Computed values

A neutral Al monovacancy (site 2 of 2) in In5Al2As7 (P1) (28-atom cell, from the pure elements) was studied in BLYP (remark: doubtful: it includes the strain energy of another functional's geometry), where its formation energy equals 3.32 eV. HfMoNi6 (P-6m2) was studied in r2SCAN, where its density of states within about 0.4 eV of the Fermi level equals 0.692 states/eV per atom. Within r2SCAN, Y2ScWHf3N8 (C2/m) is found to have a computed band gap of 0.00 eV. Sr4SbP2 (I-42d) was studied in r2SCAN, where its lattice constant a equals 9.568 Å and its lattice constant c equals 9.447 Å. Within PBEsol+DMFT, La-site Na in La2Cu2O5 (Pbam) (1 in 8) is found to have a largest lasting moment of a d shell in the paramagnet of 0.369 μB and a largest instantaneous moment of a d shell of 0.879 μB. Within PBEsol, Sn-site Lu in hexagonal Ni3Sn (1 in 6) is found to have a substitution energy of -0.28 eV. In substituting for Si (site 2 of 4) in HfTi4Mo3Si8 (Pmm2) (1 in 16) was studied in PBEsol, where its substitution energy equals 1.34 eV. The (100) surface of CuAl2-type Ta2Ni (I4/mcm) (12.3 Å film) was studied in WC, where its computed band gap equals 0.00 eV. In the lab, bulk Ta2Ni (C16, I4/mcm) shows a band gap of 0 eV (a metal, no gap). Within r2SCAN+rVV10, a neutral O monovacancy (next to 1 Os) in double perovskite Ca2OsInO6 (40-atom cell) (remark: not the ground state) is found to have a net spin moment of the cell of 12 μB and a largest spin moment on one atom of 1.625 μB. Within r2SCAN, a monoclinic iron(III) arsenate(010) slab (P2_1/c) (12.2 Å film) (remark: not the ground state) is found to have a surface energy of 0.75 J/m². Within PBEsol, the (100) surface of BaSe2S (P-421m) (14.1 Å film) is found to have an electron affinity of 4.06 eV. a LiCaGaF6(11-20) slab (P312) (7.6 Å film) was studied in HSE06, where its surface energy equals 0.64 J/m². Within LDA, CaMgPd (Pnma) is found to have a density of states within about 0.4 eV of the Fermi level of 0.416 states/eV per atom. Se substituting for P (8-fold site) in Zr3Pd4P4 (Immm) (1 in 12) was studied in r2SCAN, where its lattice constant a equals 3.643 Å, its lattice constant b equals 7.529 Å, its lattice constant c equals 12.99 Å, its mean distance from the doped site to its 2 nearest neighbours equals 2.527 Å and its change in volume per atom equals 1.161 %. A neutral Ti monovacancy in Ti2RuPt5 (Pbam) (32-atom cell) was studied in HSEsol, where its density of states within about 0.4 eV of the Fermi level equals 0.457 states/eV per atom. Within PET-OMat-S (machine-learned potential), In-site Cd in Np2Pd2In (P4/mbm) (1 in 6) (remark: not the ground state) is found to have a substitution energy of 0.44 eV.